Calculations on Cu$_2$ZnSnSe$_2$S$_2$ [Fmm2, orthorhombic] with r²SCAN yield a K/G of 2.42, a longitudinal wave speed c$_L$ of 4.59 km/s, a transverse acoustic velocity of 2.37 km/s, an average sound velocity of 2.65 km/s, a Debye temperature T$_D$ of 284 K and a κ$_L$,min of 0.67 W/mK.

With r²SCAN, we obtain for HfNi$_4$Pt [F$\bar{4}$3m, cubic] (remark: metallic, and in good metals electrons carry most of the heat) a K/G of 2.08, a longitudinal wave speed c$_L$ of 5.25 km/s, a transverse acoustic velocity of 2.84 km/s, an average sound velocity of 3.17 km/s, a Debye temperature T$_D$ of 406 K and a κ$_L$,min of 1.1 W/mK.

With r²SCAN, we obtain for BaMgZn$_2$ [Pnma, orthorhombic] (remark: metallic, and in good metals electrons carry most of the heat) a K/G of 2.24, a longitudinal wave speed c$_L$ of 3.40 km/s, a transverse acoustic velocity of 1.80 km/s, an average sound velocity of 2.01 km/s, a Debye temperature T$_D$ of 199 K and a κ$_L$,min of 0.43 W/mK.

With r²SCAN, we obtain for Mo3Pt2N [P4132] (remark: metallic, and in good metals electrons carry most of the heat) a K/G of 2.26, a longitudinal wave speed c$_L$ of 5.95 km/s, a transverse acoustic velocity of 3.14 km/s, an average sound velocity of 3.51 km/s, a Debye temperature T$_D$ of 440 K and a κ$_L$,min of 1.2 W/mK.

With r2SCAN+rVV10, we obtain for Sn$_2$SbTe [I4$_1$/amd, tetragonal] (remark: metallic, and in good metals electrons carry most of the heat) a K/G of 1.92, a longitudinal wave speed c$_L$ of 3.64 km/s, a transverse acoustic velocity of 2.02 km/s, an average sound velocity of 2.25 km/s, a Debye temperature T$_D$ of 216 K and a κ$_L$,min of 0.45 W/mK.

With r2SCAN+rVV10, we obtain for SrCuInTe$_3$ [P2$_1$/m, monoclinic] a K/G of 1.87, a longitudinal wave speed c$_L$ of 3.36 km/s, a transverse acoustic velocity of 1.88 km/s, an average sound velocity of 2.09 km/s, a Debye temperature T$_D$ of 201 K and a κ$_L$,min of 0.41 W/mK.

With r²SCAN, we obtain for BaCa$_2$RhIn [P4/mmm, tetragonal] (remark: metallic, and in good metals electrons carry most of the heat) a K/G of 1.89, a longitudinal wave speed c$_L$ of 3.79 km/s, a transverse acoustic velocity of 2.11 km/s, an average sound velocity of 2.35 km/s, a Debye temperature T$_D$ of 220 K and a κ$_L$,min of 0.44 W/mK.

Calculations on (C$_2$H$_6$OS)(CH$_2$Cl$_2$) [P$\bar{1}$, triclinic] with r2SCAN+rVV10 yield a K/G of 1.89, a longitudinal wave speed c$_L$ of 3.29 km/s, a transverse acoustic velocity of 1.83 km/s, an average sound velocity of 2.04 km/s, a Debye temperature T$_D$ of 270 K and a κ$_L$,min of 0.76 W/mK.

Calculations on Y$_2$Ru$_2$Zn [Immm, orthorhombic] with r²SCAN (remark: metallic, and in good metals electrons carry most of the heat) yield a K/G of 2.98, a longitudinal wave speed c$_L$ of 4.61 km/s, a transverse acoustic velocity of 2.22 km/s, an average sound velocity of 2.50 km/s, a Debye temperature T$_D$ of 274 K and a κ$_L$,min of 0.69 W/mK.

With r²SCAN, we obtain for SrBi2Al2O7 [R32] a K/G of 2.53, a longitudinal wave speed c$_L$ of 4.08 km/s, a transverse acoustic velocity of 2.08 km/s, an average sound velocity of 2.33 km/s, a Debye temperature T$_D$ of 272 K and a κ$_L$,min of 0.70 W/mK.

With r²SCAN, we obtain for Li$_2$C$_2$ [Immm, orthorhombic] a K/G of 1.44, a longitudinal wave speed c$_L$ of 7.89 km/s, a transverse acoustic velocity of 4.73 km/s, an average sound velocity of 5.23 km/s, a Debye temperature T$_D$ of 687 K and a κ$_L$,min of 1.9 W/mK.

With r²SCAN, we obtain for Nb$_2$V$_3$Fe [R$\bar{3}$m, rhombohedral] (remark: metallic, and in good metals electrons carry most of the heat) a K/G of 2.47, a longitudinal wave speed c$_L$ of 6.29 km/s, a transverse acoustic velocity of 3.22 km/s, an average sound velocity of 3.61 km/s, a Debye temperature T$_D$ of 440 K and a κ$_L$,min of 1.2 W/mK.

With r²SCAN, we obtain for Ho$_2$Fe$_3$Si$_5$ [P4/mnc, tetragonal] (remark: metallic, and in good metals electrons carry most of the heat) a K/G of 1.28, a longitudinal wave speed c$_L$ of 6.21 km/s, a transverse acoustic velocity of 3.84 km/s, an average sound velocity of 4.23 km/s, a Debye temperature T$_D$ of 518 K and a κ$_L$,min of 1.3 W/mK.

With r²SCAN, we obtain for Mn$_4$Pd$_5$Pt [C2/m, monoclinic] (remark: metallic, and in good metals electrons carry most of the heat) a K/G of 2.31, a longitudinal wave speed c$_L$ of 4.80 km/s, a transverse acoustic velocity of 2.52 km/s, an average sound velocity of 2.81 km/s, a Debye temperature T$_D$ of 341 K and a κ$_L$,min of 0.91 W/mK.

With r²SCAN, we obtain for BaLaMg$_{17}$ [R3m, rhombohedral] (remark: metallic, and in good metals electrons carry most of the heat) a K/G of 1.36, a longitudinal wave speed c$_L$ of 5.52 km/s, a transverse acoustic velocity of 3.36 km/s, an average sound velocity of 3.71 km/s, a Debye temperature T$_D$ of 375 K and a κ$_L$,min of 0.78 W/mK.

With r²SCAN, we obtain for Sc$_6$Ni$_5$Zn [Cmmm, orthorhombic] (remark: metallic, and in good metals electrons carry most of the heat) a K/G of 2.34, a longitudinal wave speed c$_L$ of 5.64 km/s, a transverse acoustic velocity of 2.94 km/s, an average sound velocity of 3.29 km/s, a Debye temperature T$_D$ of 389 K and a κ$_L$,min of 1.0 W/mK.